Calculated properties

- ZrScGa4 [P6/mmm]: DFT-LDA density of states within about 0.2 eV of the Fermi energy 0.297 states/eV per atom